formula & system & theory & remark & result \\
\hline
S-doped InAlP$_2$ (P4̅m2), 6.25% S_P, 1.4×10²¹ cm⁻³ & ordered alloy, periodic array of neutral dopants, at the undoped r2SCAN lattice, no spin-orbit coupling & HSE06 on r²SCAN geometries & this method missed its lab check; the Fermi level is uncertain; the sampled k-points may miss some valleys & Fermi level position with respect to the valence band edge (E$_F$ − E$_v$) 2.673 eV \\
heavily selenium-doped BAs (F-43m, 2.3×10²¹ dopant atoms/cm³ on 6.25% of the arsenic sites) & periodic array of neutral dopants, at the undoped r2SCAN lattice, no spin-orbit coupling & HSE06 on r²SCAN geometries & this method missed its lab check & Fermi level position with respect to the valence band edge (E$_F$ − E$_v$) 2.198 eV; electron optical effective mass 0.396 mₑ; Drude plasma frequency 2.82 eV \\